First-principles data

cubic Y2O3 [Ia-3], Ir on Y's site, on the 8a site with 6 O neighbours at a mean 2.28 Å by r2SCAN meta-GGA (remark: this charge state isn't settled) → QTAIM charge of the Ir atom with the defect in the -3 charge state -0.13 e, QTAIM charge of the Ir atom with the defect in the -4 charge state -0.58 e
ordered Sc0.125Al0.875N [Cm, monoclinic], Al-site Ir, an ordered alloy, on the 2a site with 4 N neighbours at a mean 1.91 Å by r2SCAN meta-GGA (remark: this charge state isn't settled) → QTAIM charge of the Ir atom with the defect in the 0 charge state 0.78 e, QTAIM charge of the Ir atom with the defect in the -1 charge state 0.45 e
α-tellurium(IV) oxide, Te-site Ir by r2SCAN meta-GGA (remark: this charge state isn't settled) → QTAIM charge of the Ir atom with the defect in the -1 charge state 1.45 e